Formula  Space group  System  Method  Remark  Result
Co-Hf metallic glass (16 at.% Hf, balance Co)  -  -  r²SCAN  a learned potential made the glass; the density missed its lab check  Young's modulus 142.118 GPa; mean coordination by solid-angle shells 12.545; mean bond length by solid-angle shells 2.608 Å
Cd₂GeAs₄ (100) (Pnma) deposited on calcium fluoride (111) (Fm-3m)  -  -  r²SCAN+rVV10 with HSE06 band edges  -  valence offset (film less substrate) 4.62 eV; conduction offset (film less substrate) -4.14 eV
orthorhombic calcium zirconium oxide (Ca₂ZrO₄)  Pbam  promethium incorporated on the calcium sublattice (PmCa)  r²SCAN with HSE06 band edges  further charges may be stable; 4f levels left out  transition level above valence band (+1/0) 4.84 eV
monoclinic bismuth palladium zirconium oxide (Bi₂PdZrO₆)  C2  thulium incorporated on the bismuth sublattice (TmBi), in the growth that favours it most  r²SCAN with HSE06 band edges  -  formation energy with Fermi level in mid gap 0.42 eV
monoclinic C₁₀H₂₄BrN₂NaO₅  C2  conduction electrons  HSE06 + SOC  -  highest power factor over relaxation time (with a coefficient of at least 100 microvolt per K, 300 K) 4.6 ×10¹⁰ W/(m K² s)
niobium phosphide (001) (I4₁md) on a K₂HgO₂ (001) (I4/mmm) substrate  -  -  r²SCAN+rVV10  this method failed a lab check: work of separation  work of separation 1.35 J/m²
hexagonal CeHTe  P6₃/mmc  -  r²SCAN  -  site moments (Ce) 0.95 μB
Sr4PtCu3  Pmm2  -  r²SCAN  -  field gradient Vzz (Pt) 15.5 ×10²¹ V/m²; field gradient's asymmetry (Pt) 0.70
Sr4RhSb  C2/c  121Sb Mössbauer spectrum  r²SCAN  -  quadrupole coupling (Sb) -2.86 mm/s; field gradient Vzz (Sb) 6.52 ×10²¹ V/m²; field gradient's asymmetry (Sb) 0.45
trigonal actinium nickel gallium oxide (Ac₃NiGa₂O₉)  P-3m1  -  HSE  -  sizes of the largest moments within atomic spheres (Ni) 1.10 μB
tetragonal intermetallic Ta₂Au  I4/mmm  -  r²SCAN  -  quadrupole coupling size (Au) 371 MHz; highest NQR line (Au) 186 MHz
tetragonal V₅SiC₂  I4/mcm  -  r²SCAN  -  least unscreened plasma energy over polarisations 3.13 eV
FeRh3Ga2  P4/mmm  -  r²SCAN + SOC  -  magnetic anisotropy constant -0.28 MJ/m³; magnetic anisotropy energy -0.14 meV per magnetic atom
monoclinic perovskite MnBiO₃  C2/c  -  B3LYP  -  volume 13.1 Å³/atom
tetragonal PuNF  P4/nmm  -  r²SCAN  -  mean Bader charge (Pu) 2.25 e; mean Bader charge (N) -1.43 e; mean Bader charge (F) -0.81 e
orthorhombic intermetallic Zr₃IrPd₂  Cmmm  193Ir Mössbauer parameters  r²SCAN  -  quadrupole splitting (Ir) 0.43 mm/s; field gradient Vzz (Ir) 2.62 ×10²¹ V/m²; field gradient's asymmetry (Ir) 0.67
tetragonal intermetallic FeRh₂Zn  P4/mmm  -  r²SCAN + SOC  -  orbital moments (spins along c, Fe) 0.065 μB; orbital moments (spins along c, Rh) 0.043 μB; orbital moments (spins along a, Fe) 0.053 μB
monoclinic lead titanium oxide (Pb₂Ti₃O₈)  C2/m  -  r²SCAN+rVV10 and r²SCAN  -  electron polaron mass 3.4 m_e
tetragonal intermetallic CoNi₆Pd  P4/mmm  -  r²SCAN + SOC  -  orbital moments (spins along c, Pd) 0.026 μB; orbital moments (spins along a, Pd) 0.023 μB
KEu2Si4O10F  P21/c  -  r²SCAN+U  -  Curie temperature 2.7 K; mean field temperature 7.2 K; Curie Weiss temperature 7.2 K; magnon bandwidth 0.98 meV
hexagonal vanadium gold carbide (V₃AuC₂)  P6₃/mmc  -  r²SCAN  -  field gradient Vzz (Au) -16.4 ×10²¹ V/m²; field gradient's asymmetry (Au) 0.00; quadrupole coupling size (Au) 217 MHz; highest NQR line (Au) 108 MHz
rubidium selenide (110) (Fm-3m) deposited on bismuth indate (100) (Pna2₁)  -  -  r²SCAN+rVV10 with HSE06 band edges  -  conduction offset (film less substrate) -0.48 eV
orthorhombic Al₃CuIr₂ZrHf₂  Amm2  -  r²SCAN  -  field gradient Vzz (Ir) 42.7 ×10²¹ V/m²; field gradient's asymmetry (Ir) 0.03; quadrupole coupling size (Ir) 843 MHz; highest NQR line (Ir) 422 MHz
HgCdSe2  P3m1  holes  HSE06 + SOC  -  highest power factor over relaxation time (300 K) 5.0 ×10¹⁰ W/(m K² s); highest power factor over relaxation time (600 K) 15 ×10¹⁰ W/(m K² s); highest power factor over relaxation time (900 K) 32 ×10¹⁰ W/(m K² s)
cubic magnesium titanium oxide (Mg₆TiO₈)  Fm-3m  magnesium antisite on the titanium site (MgTi), in the growth that favours it most  r²SCAN with HSE06 band edges  further charges may be stable  formation energy with Fermi level in mid gap 1.60 eV
zinc-blende GaN  F-43m  gallium antisite on the nitrogen site (GaN), in the growth that favours it most  r²SCAN with HSE06 band edges  further charges may be stable  formation energy with Fermi level at valence band top (charge +4) 1.22 eV
monoclinic Bi₂Ge₃S₆  C2/m  p-type conduction  HSE06 + SOC  -  highest power factor over relaxation time (with a coefficient of at least 100 microvolt per K, 300 K) 5.5 ×10¹⁰ W/(m K² s)
GaVO3  P21/m  -  r²SCAN + SOC  -  magnetic anisotropy constant 0.080 MJ/m³; magnetic anisotropy energy 0.028 meV per magnetic atom
Rb2TcI4Cl2  C2/m  -  r²SCAN + SOC  -  orbital moments (spins along [1 0 0.82], Tc) 0.118 μB; orbital moments (spins along [0 1 0.01], Tc) 0.024 μB; orbital moments (spins along [0 1 0.01], Cl) 0.005 μB
dhcp FeH  P6₃/mmc  -  r²SCAN + SOC  -  magnetic anisotropy constant 0.78 MJ/m³; magnetic anisotropy energy 0.067 meV per magnetic atom; magnetic anisotropy field 0.89 T; magnetic hardness parameter 0.45; bound on the energy product 934 kJ/m³
MgCoPdO4  Imma  -  r²SCAN+U  -  rms displacement at 298 K (Mg, a) 0.078 Å; rms displacement at 298 K (Mg, b) 0.074 Å; rms displacement at 298 K (Mg, c) 0.074 Å; rms displacement at 298 K (Co, a) 0.071 Å; rms displacement at 298 K (Co, b) 0.072 Å; rms displacement at 298 K (Co, c) 0.074 Å
monoclinic HgAgGe₂O₆  C2/c  -  r²SCAN  -  field gradient's asymmetry (Ag) 0.08; field gradient Vzz (Hg) -50.5 ×10²¹ V/m²; field gradient's asymmetry (Hg) 0.05; quadrupole coupling size (Hg) 472 MHz; highest NQR line (Hg) 236 MHz